| compound | space group | theory | mean high-frequency relative permittivity | direction-averaged n(0) | birefringence Δn (ne − no) |
|---|---|---|---|---|---|
| rhombohedral BiO3Y | R3c | GGA-PBEsol | 5.630 | 2.373 | -0.048 |